{"compound": "Ir3Au", "space_group": "R-3m", "system": "+2% biaxial strain in the (0001) plane", "method": "r2SCAN", "lowest q = 0 optical phonon frequency ν_opt (minus sign if imaginary) [cm⁻¹]": 62.24}
{"compound": "HfPbK₂Te₄", "space_group": "P2/m", "system": "under an applied pressure of 1.5 GPa", "method": "PBEsol", "volume [Å3/atom]": 32.5}
{"compound": "V₂HfC₂", "space_group": "R3̄m", "method": "HSE06", "remark": "without LO-TO splitting", "maximum zone-center phonon frequency (no LO-TO splitting) [cm⁻¹]": 656}
{"compound": "TiTaCN", "space_group": "Imm2", "method": "MACE-MPA-0 (machine-learned potential)", "formation energy [eV/atom]": -0.72}
{"compound": "Ir₃CoSb₄Te₄", "space_group": "R3", "system": "biaxially strained by +1.2% in the (0001) plane", "method": "HSE06", "remark": "without LO-TO splitting", "maximum zone-center phonon frequency (no LO-TO splitting) [cm⁻¹]": 241}
{"compound": "ordered ZrTiGe₀.₅Si₀.₅", "space_group": "P4mm", "system": "biaxially strained by -1% in the (001) plane", "method": "HISS", "density of electronic states g(E) within roughly 0.2 eV on either side of the Fermi level [states/eV per atom]": 0.644, "total energy per atom referenced to zero strain [meV/atom]": 2.593, "average in-plane stress (σ_xx + σ_yy)/2 (tensile > 0) [GPa]": -2.239}
{"compound": "ZnTe", "space_group": "P6422", "system": "-2.4% uniaxial strain along [1-100]", "method": "GW (G0W0@r2SCAN)", "computed smallest direct gap [eV]": 1.598, "expt.": "unstrained ZnTe (cubic, F-43m): band gap = 2.2 eV (298 K)"}
{"compound": "ordered Sr₀.₅Ca₀.₅Ag₂S₂", "space_group": "C2/m", "method": "PBEsol", "remark": "doubtful", "static dielectric constant κ": 15.9}